Simulation summary

We ran r2SCAN + transition-state theory with a kT/h prefactor on near-interface regular oxygen atom, a-SiO2 on a-InGaZnO4 (5.6 Å into the amorphous SiO2 from interface 1, total charge +1, reaction: O-H → H on another O, sought towards the channel's middle) (remark: one path at one site in one model; the products have a lower arrangement; not checked against measurements) and found that its log10 of the reverse-reaction rate per second with zero-point vibrational energy correction, 125 °C is 7.1 and its log10 of the reverse-reaction rate per second with zero-point vibrational energy correction, 400 °C is 9.7.
When an N dangling bond (backed by two Si) near the interface of Si3N4 on the polar faces of GaN (5.5 Å into the amorphous Si3N4 from interface 1, the Ga face, (0001), of GaN against Si3N4, total charge 0, reaction: N• + H2 → N-H + H) is calculated with r2SCAN + transition-state theory with a kT/h prefactor (remark: one path at one site in one model; the released atom ends up bonded, not free; not checked against measurements), the log10 of the reverse-reaction rate per second with zero-point vibrational energy correction, 125 °C is 0.2 and the log10 of the reverse-reaction rate per second with zero-point vibrational energy correction, 400 °C is 5.6.
When a regular Si-Si bond near the SiO2/strained-Si0.75Ge0.25(001) interface (lattice-matched in plane to Si) (1.6 Å into the Si0.75Ge0.25 from interface 1, total charge 0, reaction: Si-Si + H2 → Si-H + H-Si) is calculated with HISS + transition-state theory with a kT/h prefactor (remark: one path at one site in one model; not checked against measurements), the log10 of the reverse-reaction rate per second with zero-point vibrational energy correction, 125 °C is -9.9 and the log10 of the reverse-reaction rate per second with zero-point vibrational energy correction, 400 °C is -0.3.
We ran r2SCAN + transition-state theory with a kT/h prefactor on a Si dangling bond (backed by three Si, a model of the Pb1 centre) near the interface of SiO2 on Si(001) (model 3) (1.0 Å into the Si from interface 1, total charge +1, reaction: Si-H → bare Si + H in a nearby bond) (remark: one path at one site in one model; the same calculation in HSE06 missed its lab check) and found that its log10 of the reverse-reaction rate per second with zero-point vibrational energy correction, 125 °C is 7.2 and its log10 of the reverse-reaction rate per second with zero-point vibrational energy correction, 400 °C is 9.8.
We ran HISS + transition-state theory with a kT/h prefactor on an N dangling bond (backed by three Si) near the interface of Si3N4 on Si(111) (5.2 Å into the amorphous Si3N4 from interface 1, total charge 0, reaction: N• + H2 → N-H + H) (remark: one path at one site in one model; not checked against measurements) and found that its log10 of the reverse-reaction rate per second with zero-point vibrational energy correction, 125 °C is 6.1 and its log10 of the reverse-reaction rate per second with zero-point vibrational energy correction, 400 °C is 9.1.
When a C dangling bond back-bonded to three Si atoms near the interface of SiO2 on the polar (0001) and (000-1) faces of 4H-SiC (0.8 Å into the 4H-SiC from interface 2, the C face, (000-1), of 4H-SiC against SiO2, total charge 0, reaction: C• + H2 → C-H + H) is calculated with RPBE + transition-state theory with a kT/h prefactor (remark: one path at one site in one model; the H2 is bound to the site; the released atom ends up bonded, not free; no saddle lies above both ends; the same calculation in HSE06 missed its lab check), the log10 of the reverse-reaction rate per second with zero-point vibrational energy correction, 125 °C is 4.0 and the log10 of the reverse-reaction rate per second with zero-point vibrational energy correction, 400 °C is 7.9.
We ran r2SCAN + transition-state theory with a kT/h prefactor on near-interface oxygen vacancy in a-HfO2/a-In3GaZn2O8 (0.8 Å into the amorphous HfO2 from interface 1, total charge +2, reaction: H in the O vacancy + H on a nearby anion → the vacancy + H2) (remark: one path at one site in one model; not checked against measurements) and found that its log10 of the reverse-reaction rate per second with zero-point vibrational energy correction, 125 °C is -1.6 and its log10 of the reverse-reaction rate per second with zero-point vibrational energy correction, 400 °C is 4.6.
When Si dangling-bond defect backed by Ge, O and Si, one each, near the interface of HfO2/SiO2 on Si0.75Ge0.25(001) strained to Si (0.6 Å into the Si0.75Ge0.25 from interface 1, the upper (001) face of Si0.75Ge0.25 against SiO2, total charge 0, reaction: Si• + H2S → Si-SH + H) is calculated with LC-ωPBE + transition-state theory with a kT/h prefactor (remark: one path at one site in one model; the released atom ends up bonded, not free; an end point may not be fully relaxed; more than one step, with one saddle converged; the path dips below its end; not checked against measurements), the log10 of the reverse-reaction rate per second with zero-point vibrational energy correction, 125 °C is 7.3 and the log10 of the reverse-reaction rate per second with zero-point vibrational energy correction, 400 °C is 9.8.
When a regular O atom near the interface of amorphous HfO2 on amorphous InGaZn4O7 (5.4 Å into the amorphous HfO2 from interface 1, total charge +1, reaction: O-H → H on another O, sought towards the channel's middle) is calculated with HISS + transition-state theory with a kT/h prefactor (remark: one path at one site in one model; not checked against measurements), the log10 of the reverse-reaction rate per second with zero-point vibrational energy correction, 125 °C is 3.8 and the log10 of the reverse-reaction rate per second with zero-point vibrational energy correction, 400 °C is 7.8.